Calculated properties

4H-silicon carbide, niobium replacing carbon (Nb_{C}), 4H, Nb_C(k), q = +1, Nb atom relaxed off-site; HSE (remark: from a small supercell, whose images affect the defect strongly); minimum principal value of the onsite force-constant tensor Φ_ii of the niobium atom 19.9 eV/Å²; on-site IFC of Nb (intermediate axis) 30.6 eV/Å²; Nb self-force constant along the stiffest principal axis 38.8 eV/Å²
MgO (Fm-3m), Nb on Mg's site, charge +3; GGA-PBEsol; onsite force constant Φ_ii of the niobium atom along any direction 31.3 eV/Å²
c-silicon, niobium at a substitutional site (Nb_{Si}), net charge +1, off-centre Nb in the optimised geometry; HSE (remark: from a small supercell, whose images affect the defect strongly); minimum principal value of the onsite force-constant tensor Φ_ii of the niobium atom 7.3 eV/Å²; on-site IFC of Nb (intermediate axis) 17.7 eV/Å²; Nb self-force constant along the stiffest principal axis 17.7 eV/Å²